Computed values

Task: estimate the DFT-PBE result for MnNi₄B₂Si (space group I4/mcm).
Answer: formation energy per atom -0.29 eV per atom

Task: estimate the PET-OMAD-S (machine-learned potential) result for In₄GaPAs₄ (space group I4mm).
Answer: formation energy per atom -0.03 eV per atom